DFT results

α-cristobalite SiO2(101) with 4.9 single silanols per nm², band of the O-H stretch of weakly hydrogen-bonded OH bonded to Si (the higher in wavenumber of 2 such; 2 modes per cell) at the reacting site before the step O-H* + SiH3(NiPr2) → O-SiH3* + HNiPr2, 1.6 nm² cell / rev-vdW-DF2 (remark: not checked against measurements) / infrared intensity I_⊥ (per cell, field perpendicular to the surface plane): 6.0 km/mol
β-Si3N4(0001) with 6.0 NH2 and 6.0 NH per nm², band of the rock of SiH3 bonded to N (mixed with the bend of NH bonded to two Si; one mode per cell) at the reacting site after the step N-H* + SiH3(NiPr2) → N-SiH3* + HNiPr2, 1.5 nm² cell / r2SCAN+rVV10 (remark: not checked against measurements; the product may have lower forms) / infrared intensity I_⊥ (per cell, field perpendicular to the surface plane): 1.6 km/mol
amorphous InGaZnO4 with 6.9 OH/nm², band of the bend of OH bonded to Ga and In (the lower in wavenumber of 2 such; one mode per cell) at the reacting site before the step O-H* + O-SiMe2(NMe2)* → (O)2SiMe2* + HNMe2 (earlier: SiMe2(NMe2)2 binds at O-H and loses NMe2 as HNMe2), A_cell = 1.2 nm² / r2SCAN+rVV10 (remark: not checked against measurements; one small patch, and a learned potential made the glass) / infrared intensity I_⊥ (per cell, field perpendicular to the surface plane): 0.9 km/mol
H-terminated Si(110) (apart from the reaction site), band of the bend of SiH bonded to three Si (8 modes per cell) at the reacting site after the step SnCl4(g) → SnCl3* + Cl* (at two bonded surface atoms (bare Si and bare Si)), A_cell = 1.3 nm² / PBEsol (remark: not checked against measurements; the product may have lower forms; rough, from few k-points) / sum of the two in-plane components of the infrared intensity per cell: 2000 km/mol
hydroxylated monoclinic HfO2(-111), with 2.3 terminal OH and 2.3 bridging OH per nm², band of the bend of OH bonded to two Hf (the 3rd highest in wavenumber of 4 such; one mode per cell) at the reacting site after the step O-H* + SiCl4 → O-SiCl3* + HCl, 1.3 nm² cell / rev-vdW-DF2 (remark: not checked against measurements; the product may have lower forms; less sure, as it couples to atoms that were held) / infrared intensity I_⊥ (per cell, field perpendicular to the surface plane): 8.9 km/mol
clean monoclinic ZrO2(-111) surface, band of the Mo-O stretch of O bonded to Mo and Zr (the lower in wavenumber of 2 such; one mode per cell) at the reacting site after the step MoO2Cl2 → MoO2Cl* + Cl*, A_cell = 1.3 nm² / rev-vdW-DF2 (remark: not checked against measurements; the product may have lower forms) / infrared intensity I_⊥ (per cell, field perpendicular to the surface plane): 19 km/mol
Ge(100)-(2×1):H,OH (one of each per dimer, OH at the same end of every dimer in a row), band of the bend of GeH bonded to three Ge (6 modes per cell) at the reacting site after the step O-H* + HfCl4 → O-HfCl3* + HCl, A_cell = 1.3 nm² / PBEsol (remark: not checked against measurements; the product may have lower forms) / infrared intensity I_⊥ (per cell, field perpendicular to the surface plane): 5.4 km/mol
hydroxylated α-Al2O3(0001), with 15.3 bridging OH per nm², band of the symmetric Mo-Cl stretch of Cl bonded to Mo (mixed with the motion of the slab's own bonds; skeletal bend at Mo bonded to three Cl and two O; one mode per cell) at the reacting site after the step O-MoCl4* + H2O → O-MoCl3(OH)* + HCl (earlier: MoCl5 binds at O-H and loses Cl as HCl), 1.4 nm² cell / r2SCAN+rVV10 (remark: not checked against measurements; the product may have lower forms; less sure, as it couples to atoms that were held) / infrared intensity I_⊥ (per cell, field perpendicular to the surface plane): 12 km/mol